a collision-limit estimate on PBE0-D3(BJ) run on gas-phase reaction Ir(C5Me5)(C2H4)2 → Ir(C2H4)2 + C5Me5 (remark: not checked against measurements) finished: log10(k∞,max/s⁻¹) at 200 °C = -17.7, log10(k∞,max/s⁻¹) at 300 °C = -10.9, log10(k∞,max/s⁻¹) at 400 °C = -6.2
r2SCAN+rVV10 run on Y adatom on free-standing graphene with a 21.8° tilt grain boundary of pentagon-heptagon pairs, at the relaxed adatom position (remark: this method missed its lab check) finished: absolute out-of-plane displacement from the sheet mid-plane = 1.82 Å
r2SCAN+rVV10 run on a-Ta2O5 slab with 4.7 surface OH per nm², butylphosphonic acid adsorbed, 1.27 nm² supercell (remark: one patch of a glass that a learned potential made; the slab has a lower form) finished: Δμz of the cell on adsorption, with z along the outward normal and positive meaning positive end outward = 0.23 e Å, adsorption-energy ZPE correction = 0.08 eV, harmonic ΔS of adsorption at 250 °C and 1 bar = -248 J/(mol K)
HSE06 on r2SCAN geometries run on InGaZnO4 in a low-density amorphous state at 5.24 g/cm³, In atom (bonded to 5 O at 2.07 to 2.22 Å), pristine structure from quench run 8 (remark: such values missed their lab check, which had only other elements; a learned potential made the glass) finished: C_Q(¹¹⁵In) = 264 MHz
RPA@PBEsol//r2SCAN+rVV10 run on H2O adsorbed on bare θ-TaN(0001), ending in Ta, molecular adsorption, coverage 1.12 nm⁻² (remark: not checked against measurements; the surface is metastable, as it has a lower form; at best metastable, as a reacted form is lower in r2SCAN+rVV10) finished: adsorption energy E_ads (negative = exothermic) = -0.68 eV
ωB97M-V/SMD//B3LYP-D4 run on Ge(SiH3)2F–H molecule in an aqueous medium, starting structure, before any attack on the bond at the dash finished: Wiberg index of the scissile Ge–H bond to the leaving group = 0.94, central Ge atomic charge (IAO) = 0.55 e, IAO partial charge of the leaving hydrogen atom = -0.08 e, HOMO energy level (E_HOMO) = -9.676 eV, orbital energy of the possibly diffuse LUMO = 0.758 eV
rev-vdW-DF2 run on H-transfer step from adsorbed HCOOH to the Mo(111) surface, HCOOH* → COOH* + H* finished: C-H separation at the saddle point for the dissociating bond = 1.31 Å, TS imaginary mode frequency with a frozen slab (absolute value) = 273 cm^-1, q_ads(TS), net Bader charge = -0.90 e, zero-point vibrational energy correction to the forward reaction barrier = -0.11 eV
B2GP-PLYP-D3(BJ)//ωB97X-D3(BJ) run on electron-attachment-induced fragmentation of vapor-phase CCl3O into COCl2⁻ and neutral Cl, parent molecule: trichloromethoxy radical (remark: not checked against measurements) finished: thermochemical threshold Eth(0 K) = -2.08 eV
HSE06 (relaxed in HSE06) run on a-InGaZnO (In:Ga:Zn = 2:1:1) with one O atom replaced by Cl, O position with an original first shell of Ga at 1.84 Å, Zn at 1.86 Å and In at 2.14 Å, EC − EF = 0, w.r.t. ½Cl2 and ½O2 (remark: a learned potential made the glass; not checked against measurements; one site in one model) finished: formation energy in charge state -1 = 2.59 eV
ωB97X-D3(BJ) run on gaseous WF, name: tungsten monofluoride finished: Hirshfeld charge of the tungsten atom = 0.27 e, Hirshfeld charge of the fluorine atom = -0.27 e, Hirshfeld spin population ρ_spin(W) = 4.88, Hirshfeld spin population ρ_spin(F) = 0.12
ωB97M-V//ωB97X-D3(BJ) run on the gas-phase dissociative electron attachment e⁻ + InH2(NMe3) → InH(NMe3) + H⁻ (remark: not checked against measurements) finished: thermochemical threshold Eth(0 K) = 0.94 eV
PBEsol ΔSCF on r2SCAN+rVV10 geometries run on pristine rhodium (111) substrate, C atom (bonded to 3 H and Al, and to Rh of the surface) of intact adsorbed AlMeCl2, coverage = 1.01/nm2 (remark: its lab check passed, but had no case like this) finished: C 1s core-level binding energy relative to EF (calibrated against one experimental peak) = 283.60 eV
ωB97X-D3(BJ) run on gaseous Si(vinyl)Cl, name: chloro(vinyl)silicon finished: ZPVE = 1.197 eV, harmonic frequency of the softest vibrational mode = 74 cm^-1, maximum harmonic wavenumber ν̃_max = 3211 cm^-1
RPBE ΔSCF on r2SCAN+rVV10 geometries run on pristine copper (111) substrate, surface Cu atom (bonded to 9 Cu, and to Al of the adsorbate; level with the adsorbate-free surface's top heavy atom; one of 2 alike) beside intact adsorbed AlMe2F, coverage = 1.14/nm2 (remark: its lab check passed, but had no case like this) finished: Cu 2p3/2 core-level binding energy relative to EF (calibrated against one experimental peak) = 932.73 eV, Cu 2p3/2 chemical shift referenced to the substrate's own Cu 2p3/2 line = -0.09 eV
HSE run on an O vacancy near the interface of amorphous SiO2 on amorphous InGaZnO4, 1.5 Å into the amorphous SiO2 from interface 2, at a site bonded to 2 Si (remark: one site in one model) finished: integrated spin density in charge state +2 = 0.00 μ_B, nearest Si–Si spacing across the vacancy for q = +2 = 5.08 Å
r2SCAN-D4/SMD//B3LYP-D4 run on aqueous cleavage of the Si-Si bond of SiH3-SiH3 (a cluster model of silicon) by HF2⁻ with NH4⁺, 3 extra explicit H2O, [preassociated etchant] = 1 M, associative mechanism (remark: this method missed its lab check) finished: Gibbs free energy barrier at 25 °C (largest rise from the reactants or any preceding minimum) = 104.6 kJ mol⁻¹, base-10 logarithm of the per-bond Eyring rate in s⁻¹ at 25 °C and a pre-associated etchant concentration of 1 mol L⁻¹ = -5.5
r2SCAN on HSE06 geometries run on monoclinic gallia, gallium–oxygen divacancy (VGa–VO), charge 0, spin 1/2, on the Ga site with 4 O at a mean 1.84 Å and the O site with 3 Ga at a mean 1.91 Å, about Cs symmetry, nucleus: O with 2 Ga at 1.96 to 1.98 Å, with the most spin (remark: in a test radical the isotropic part was over 25% off the all-electron value) finished: isotropic hyperfine parameter a for ¹⁷O = -103 MHz, A_dip(¹⁷O) (A∥ = A_iso + 2A_dip) = -130 MHz
rev-vdW-DF2 run on Ge in place of one Ni atom in the top plane of the ferromagnetic Ni(100) surface (remark: this method missed its lab check on pure metals) finished: substitution energy ΔE_sub (Ge source: solid Ge, Ni sink: bulk ferromagnetic Ni) = -1.67 eV, energy of segregation from the corresponding site 5.2 Å deep to this site (negative if favorable) = -0.78 eV
PBE0-D3(BJ)//ωB97X-D3(BJ) run on the gas-phase dissociation SnH3(SiH3) → SnH3 + SiH3 (remark: not checked against measurements) finished: bond strength (BDE, 0 K) = 2.78 eV
LC-ωPBE-D3(BJ)/SMD//B3LYP-D4 run on the aqueous cleavage of the Si-C bond of Si(NH2)3-CH2SiH3 (a cluster model of SiCN) by HF, 3 further explicit waters, etchant at 1 mol/L, associative path (remark: this method missed its lab check) finished: free energy of the product complex with respect to the isolated reactants at 25 °C = -127.1 kJ mol⁻¹
HSE run on an O vacancy in a stack of amorphous HfO2 between TaN(001) electrodes, 3.8 Å from the electrode's outer plane at interface 1, in the amorphous HfO2, at a site bonded to 3 Hf, 8.0×10¹³ per cm² (remark: one site in one model; not checked against measurements) finished: E_f(EF,electrode) relative to molecular O2 = 5.81 eV, scavenging energy for moving this site's O to an interstitial site inside the electrode (negative = favourable) = 5.28 eV, reaction energy for O scavenging from this site by an existing N vacancy in the electrode (negative = exothermic) = 4.28 eV, relocation energy of oxygen from this site to the nearest interface (negative if favorable) = 0.77 eV
scalar-relativistic r2SCAN run on isolated neutral Ar–Cu atom pair, for the lowest-energy unrestricted determinant found finished: net number of unpaired electrons at 1.1 Å = 1, net number of unpaired electrons at 1.2 Å = 1, net number of unpaired electrons at 1.3 Å = 1, net number of unpaired electrons at 1.4 Å = 1, net number of unpaired electrons at 1.5 Å = 1, net number of unpaired electrons at 1.6 Å = 1
GGA-PBEsol run on supported Ta_3 cluster on bare AlN(10-10), putative global minimum, unreacted with the surface (remark: the same calculation in r2SCAN+rVV10 missed its lab check; the flat form isn't level) finished: formation energy per metal atom (reference: bulk metal) = 2.42 eV, E_bind per atom, free-atom reference (positive = stable) = 6.51 eV
HISS run on V_O near the nitrided SiO2/polar-face 4H-SiC interface, 2.0 Å inside amorphous SiO2 from interface 1 between nitrided SiO2 and the (0001) Si face of 4H-SiC, 2-fold Si-coordinated site (remark: one site in one model; shallow levels aren't counted; probably a metastable form) finished: equilibrium defect charge at EF − EV = 0, referenced to the 4H-SiC valence band = 2 e
BEEF-vdW on rescaled rev-vdW-DF2 geometries run on inward diffusion of H at the ferromagnetic Co(0001) surface, H coverage 2.1 atoms/nm², from the most stable surface site to the most stable subsurface site up to 2.15 Å deep finished: energy barrier for the entire pathway, neglecting zero-point vibrational energy = 0.96 eV
r2SCAN+rVV10 run on a free-standing (001) film of 6 cation layers cut from monoclinic (P21/c) ZrO2, with 1 HCl taken up on each face per 27 Å² cell (remark: not checked against measurements; sensitive to the arrangement of H) finished: average bond length in cation layer 1 from the surface with the higher vacuum level = 2.120 Å, average bond length in cation layer 2 from the surface with the higher vacuum level = 2.142 Å, average bond length in cation layer 3 from the surface with the higher vacuum level = 2.143 Å, average bond length in cation layer 4 from the surface with the higher vacuum level = 2.142 Å, average bond length in cation layer 5 from the surface with the higher vacuum level = 2.142 Å, average bond length in cation layer 6 from the surface with the higher vacuum level = 2.121 Å
ωB97M-V/SMD//B3LYP-D4 run on aqueous cleavage of the Si-N bond of Si(NH2)2(OH)-NHSiH3 (a cluster model of silicon nitride) by acetic acid, 3 additional explicit water molecules, 1 M etchant, associative mechanism (remark: this method missed its lab check) finished: Gibbs free energy of the reactant complex relative to the separated reactants at 25 °C = 6.4 kJ mol⁻¹, Gibbs energy of activation Δ‡G for TS1 measured from the isolated reactants (formation of the Si-O bond, 25 °C) = 38.9 kJ mol⁻¹, Gibbs free energy of the first intermediate (adduct) relative to the separated reactants at 25 °C = 11.4 kJ mol⁻¹, TS2 free energy referenced to the free reactants (H-transfer step, T = 25 °C) = 21.4 kJ mol⁻¹, ΔG of the second intermediate vs. separated reactants (adduct, 25 °C) = -7.0 kJ mol⁻¹, Gibbs energy ΔG at 25 °C of the third intermediate (an adduct) referenced to infinitely separated reactants = -39.4 kJ mol⁻¹
RPBE//r2SCAN+rVV10 run on initially bare Si0.5Ge0.5(100), with buckled dimers (p(2×2)), after adsorbing 9.8 F per nm², removal of one surface atom as SiF4(g), 1.23 nm² surface cell (remark: not checked against measurements; a rebuilt layer, which a real surface needn't reach; an upper bound; one random arrangement of the alloy) finished: E_rem, lowest value among the sites found, any ligands sourced from the surface = 0.80 eV
r2SCAN+rVV10 with HSE06 band edges run on gamma-indium(II) selenide in R3m, Ti interstitial defect (Ti_i), under the most favourable growth conditions for the dopant, Δμ_Ti = -1.48 eV relative to the elemental phase (remark: a lower state may be missing; not checked against measurements) finished: formation energy E_f of the defect with charge +2 for a Fermi level at the top of the valence band = 0.43 eV, formation energy E_f of the defect with charge +1 for a Fermi level at the top of the valence band = 1.51 eV, formation energy with the Fermi level at midgap = 1.59 eV
r2SCAN+rVV10 run on cubic rocksalt (B1) GaN with 16.7% indium substitution on the cation sublattice, stress-free, Ga40In8N48 SQS supercell, one configuration finished: cell volume divided by the number of cation sites = 19.82 Å3
r²SCAN run on V_O in a-In-Ga-Zn-O (In:Ga:Zn = 3:1:1), simulation cell of 168 atoms, sample ID 1 (remark: a learned potential made the glass; not checked against measurements) finished: long-range diffusion barrier relative to the most stable site, q = +2 = 1.37 eV
r2SCAN-D4/SMD//B3LYP-D4 run on reaction of HCl with GaF2(H2O)–OGa(OH)2(H2O) (model compound for Ga2O3) that cleaves the Ga–O linkage in aqueous solution, pathway with the new ligand coordinating to the metal first, 3 additional explicit waters, preformed etchant complex at 1 mol/L (remark: this method missed its lab check; the metal has fewer neighbors than in many solids, so may react far more easily than its film; the metal may hold too few waters; ωB97M-V's barriers on metals are below measured ones; forms with a further bridge, which can be much lower, were left out) finished: Gibbs free energy barrier at 25 °C (largest rise from the reactants or any preceding minimum) = 36.6 kJ mol⁻¹, base-10 logarithm of the per-bond Eyring rate in s⁻¹ at 25 °C and a pre-associated etchant concentration of 1 mol L⁻¹ = 6.4